Computed values

vdW-DF2 predicts that Ca10N4Se3S [P1] (remark: doubtful: it includes the strain energy of another functional's geometry) has an excess enthalpy over a mechanical mixture of C2/m Ca5N2Se2 and C2/m Ca5N2S2 of 1.053 meV/atom.